Computed values

rutile TiO2 (P42/mnm, #136), point defect Pt_Ti, charge -1, spin 1/2, about D2h symmetry, nucleus: Ti with 6 O at 1.88 to 1.99 Å, 3.58 Å from the atom with the most spin, mean of 4 alike; HSE06 (remark: hardly checked against measurements for such a metal; much of the isotropic part may be the PAW potential's error; the orbital term is left out, and may be large); principal titanium-47 hyperfine parameter closest to zero 3.50 MHz; principal value of A(⁴⁷Ti) with the second-largest magnitude 3.80 MHz; principal value of A(⁴⁷Ti) with the largest magnitude 8.00 MHz; a_iso^core(⁴⁷Ti) 5.02 MHz